According to r2SCAN+rVV10, hexagonal BaNiO₃(112̄0) with a tetragonal WSi₂(001) overlayer (remark: this method failed a lab check: work of separation) has a work of separation of 3.14 J/m². At the r2SCAN+rVV10 level, P21/c Pb2O3(100) on P-43m Cu3VSe4(110) shows a work of separation of 0.83 J/m², a shortest interatomic distance across the interface of 1.90 Å and an interface dipole potential of -0.39 eV.